First-principles data

formula, symmetry, system, lab value, method, remark, result
HgZnS2, #156, uniaxial [11-20] strain of -3%, -, SevenNet-l3i5 (machine-learned potential), -, frequency of the lowest Γ-point optical mode (negative values denote imaginary frequencies) 43.26 1/cm
WMoSe4, -, "sheet, +0.8% uniaxial strain along a shortest lattice vector", -, GFN1-xTB (tight binding), -, frequency of the lowest Γ-point optical mode (negative values denote imaginary frequencies) 87.40 1/cm
wurtzite gallium phosphide, -, -1.5% (0001) biaxial strain, "unstrained GaP (F-43m): electronic permittivity = 9.1 (300 K), refractive index = 3.3 (300 K)", r²SCAN, -, frequency of the lowest Γ-point optical mode (negative values denote imaginary frequencies) 81.43 1/cm; average ε∞ 9.123; zero-frequency electronic refractive index (directional average) 3.021; Δn (ne − no) 0.106
MgCdTe2, #156, -, -, LDA, -, frequency of the lowest Γ-point optical mode (negative values denote imaginary frequencies) 32.14 1/cm
MgZn3S4, P3m1, -2.4% uniaxial strain along [0001], -, GGA-PBEsol, -, frequency of the lowest Γ-point optical mode (negative values denote imaginary frequencies) 46.04 1/cm; average ε∞ 5.504; zero-frequency electronic refractive index (directional average) 2.346; Δn (ne − no) -0.026
Mg2TiHfO6, #146, -, -, MACE-MPA-0 (machine-learned potential), -, frequency of the lowest Γ-point optical mode (negative values denote imaginary frequencies) 159.9 1/cm
Sr2SbCl, #123, -, -, SevenNet-l3i5 (machine-learned potential), -, frequency of the lowest Γ-point optical mode (negative values denote imaginary frequencies) 17.21 1/cm
Zr5C2N3, #166, -, -, MACE-MPA-0 (machine-learned potential), -, frequency of the lowest Γ-point optical mode (negative values denote imaginary frequencies) 99.28 1/cm
wurtzite MgO, P63mc, "-2.4% uniaxial strain along [1-100], other dimensions held", -, rigid-ion Morse (force field), -, frequency of the lowest Γ-point optical mode (negative values denote imaginary frequencies) 148.4 1/cm
NaLaO2 (sodium lanthanum oxide), #166, -, -, MACE-MPA-0 (machine-learned potential), -, frequency of the lowest Γ-point optical mode (negative values denote imaginary frequencies) 96.73 1/cm
SrRuNO2, #123, -, -, PET-OMat-S (machine-learned potential), -, frequency of the lowest Γ-point optical mode (negative values denote imaginary frequencies) -33.18 1/cm
Mn2Fe3, #69, -, -, MACE-MPA-0 (machine-learned potential), -, frequency of the lowest Γ-point optical mode (negative values denote imaginary frequencies) 60.50 1/cm
AlSb (aluminum antimonide), #63, uniaxial [010] strain of +1.5%, -, GGA-PBE, -, frequency of the lowest Γ-point optical mode (negative values denote imaginary frequencies) 66.18 1/cm
PbO (lead(II) oxide), -, "sheet, biaxial in-plane strain ε = +0.5%", -, GGA-PBEsol, -, frequency of the lowest Γ-point optical mode (negative values denote imaginary frequencies) 79.14 1/cm
Al3Sn, #194, -, -, PET-OMAD-S (machine-learned potential), -, frequency of the lowest Γ-point optical mode (negative values denote imaginary frequencies) 53.26 1/cm
hexagonal palladium silicide, -, 5 GPa, -, PET-OMat-S (machine-learned potential), -, frequency of the lowest Γ-point optical mode (negative values denote imaginary frequencies) 27.93 1/cm
Ti4CN3, #47, -, -, GGA-PBEsol, -, frequency of the lowest Γ-point optical mode (negative values denote imaginary frequencies) 150.2 1/cm
silicon clathrate VIII, -, uniaxial [001] strain of +3.6%, "unstrained Si (diamond, Fd-3m): electronic permittivity = 12", GGA-PBE, -, frequency of the lowest Γ-point optical mode (negative values denote imaginary frequencies) 118.1 1/cm; average ε∞ 12.22
As2S3 (arsenic trisulfide), #12, same cell size and shape as As2Se3, -, PET-OMAD-S+D3(BJ) (machine-learned potential), -, frequency of the lowest Γ-point optical mode (negative values denote imaginary frequencies) 49.50 1/cm
2H-WSSe, -, +2% (0001) biaxial strain, -, PBE+D3(BJ), -, frequency of the lowest Γ-point optical mode (negative values denote imaginary frequencies) 26.65 1/cm; average ε∞ 12.66; zero-frequency electronic refractive index (directional average) 3.558
cubic potassium bismuthide, #225, uniaxial [110] strain of -1%, -, GGA-PBEsol, -, frequency of the lowest Γ-point optical mode (negative values denote imaginary frequencies) 55.08 1/cm
CoPd2Ni, P3m1, -, -, PET-OMat-S (machine-learned potential), -, frequency of the lowest Γ-point optical mode (negative values denote imaginary frequencies) 66.65 1/cm
TiNb2TaC4, P2/m, "+3.6% uniaxial strain along [010], other dimensions held", -, r²SCAN, -, frequency of the lowest Γ-point optical mode (negative values denote imaginary frequencies) 102.2 1/cm
rhombohedral antimony selenide, -, -, -, PBE+D3, -, frequency of the lowest Γ-point optical mode (negative values denote imaginary frequencies) 53.77 1/cm
fluorite-type Al2Cu, #225, -2% (001) biaxial strain, -, PET-OMAD-S (machine-learned potential), -, frequency of the lowest Γ-point optical mode (negative values denote imaginary frequencies) 265.6 1/cm
SnGe, Fmmm, +0.75% shear strain between [010] and [100], -, GGA-PBE, -, frequency of the lowest Γ-point optical mode (negative values denote imaginary frequencies) 32.43 1/cm
NaAg2SbS4, #121, -, -, PET-OMAD-S (machine-learned potential), -, frequency of the lowest Γ-point optical mode (negative values denote imaginary frequencies) 35.87 1/cm
Zn2AsI, P3m1, -, -, PBE+D3(BJ), -, frequency of the lowest Γ-point optical mode (negative values denote imaginary frequencies) 32.03 1/cm
Bi2ScAlO6, #123, -, -, GGA-PBEsol, -, frequency of the lowest Γ-point optical mode (negative values denote imaginary frequencies) -274.7 1/cm
MnPdCoPt5, #25, -, -, PET-OMat-S (machine-learned potential), -, frequency of the lowest Γ-point optical mode (negative values denote imaginary frequencies) 71.10 1/cm
inverse Heusler Mn2CoAl, -, -, -, r²SCAN, doubtful, frequency of the lowest Γ-point optical mode (negative values denote imaginary frequencies) 169.4 1/cm
3C-silicon carbide, #216, uniaxial [110] strain of +3%, -, GFN1-xTB (tight binding), -, frequency of the lowest Γ-point optical mode (negative values denote imaginary frequencies) 649.4 1/cm